Simulation summary

With LDA, we obtain for TiHfAl4O10 (Amm2) (remark: doubtful: it includes the strain energy of another functional's geometry) a ΔH_mix relative to Al2TiO5 (Cmcm) and Al2HfO5 (Cmcm) of 2.872 meV per atom.